First-principles data

Within HSE06, a Si dangling bond (backed by three Si, a centre of the Pb family) with added O near the interface of SiO$_{2}$/Si(001) (model 3) (0.9 Å from interface 1 on the Si side) (remark: one site in one model; the passivant also bonds to other atoms; its rebonding leaves an atom further out short of a bond; this method missed its lab check) is found to have a Fermi-contact term A$_{iso}$ for Si-29, atom of highest spin density, q = 0 of -296.8 MHz.
Within HSE06, (V_N + H) near the interface of polar-oriented GaN with overlying Si$_{3}$N$_{4}$ (5.1 Å deep in a-Si$_{3}$N$_{4}$ on Ga-face GaN (0001), interface 1) (remark: one site in one model; the passivant doesn't stay bonded at the defect; its rebonding leaves an atom further out short of a bond; its depth differs with its charge; this method missed its lab check) is found to have a Fermi-contact term A$_{iso}$ for Si-29, atom of highest spin density, q = +1 of -477.0 MHz.
an O vacancy–H complex in the interface region of Al$_{2}$O$_{3}$ on 4H-SiC(0001) (0.8 Å into a-Al$_{2}$O$_{3}$ from interface 1, Al$_{2}$O$_{3}$/4H-SiC(0001) (Si face)) was studied in HSE06 (remark: one site in one model; the passivant doesn't stay bonded at the defect; this method missed its lab check), where its Fermi-contact term A$_{iso}$ for Si-29, atom of highest spin density, q = +2 equals -338.1 MHz.
Within HSE06, interstitial K near the interface of Si4O5N2 on Si(001) (0.3 Å into the Si from interface 2, bonded to 1 H + 2 N + 6 O at charge +1, bonded to 1 H + 2 N + 2 O + 2 Si at charge -1) (remark: one site in one model; this method missed its lab check) is found to have a Fermi-contact term A$_{iso}$ for Si-29, atom of highest spin density, q = 0 of -169.5 MHz.
a silicon vacancy (V_Si) in the vicinity of the Si(001)-Si$_{3}$N$_{4}$ interface (3.8 Å into the Si from interface 1, Si coordination 4) was studied in HSE06 (remark: one site in one model; the defect moves or rebonds away from this site; its rebonding leaves an atom further out short of a bond; this method missed its lab check), where its Fermi-contact term A$_{iso}$ for Si-29, atom of highest spin density, q = -1 equals -230.4 MHz.
Within HSE06, an O vacancy near the interface of SiO$_{2}$ on Si$_{0.75}$Ge$_{0.25}$(001) strained to Si (layer: amorphous SiO$_{2}$, distance from interface 1: 0.4 Å, bonded atoms: 2 Si) (remark: one site in one model; this method missed its lab check) is found to have a Fermi-contact term A$_{iso}$ for Si-29, atom of highest spin density, q = +1 of -433.2 MHz.
V_C close to the interface between nitrided SiO$_{2}$ and the polar faces of 4H-SiC (0.8 Å into the 4H-SiC from interface 2, the C face, (000-1), of 4H-SiC against nitrided SiO2, at a site bonded to 1 O + 3 Si) was studied in HSE06 (remark: one site in one model; this method missed its lab check), where its Fermi-contact term A$_{iso}$ for Si-29, atom of highest spin density, q = -1 equals -452.9 MHz.
Within HSE06, substitutional Si on the Hf site near the interface of orthorhombic Hf$_{0.5}$Zr$_{0.5}$O$_{2}$(100) on amorphous SiO$_{2}$ (o-Hf$_{0.5}$Zr$_{0.5}$O$_{2}$, d = 4.5 Å from interface 1, 7 O neighbours) (remark: one site in one model; this method missed its lab check) is found to have a Fermi-contact term A$_{iso}$ for Si-29, atom of highest spin density, q = -1 of -1572.0 MHz.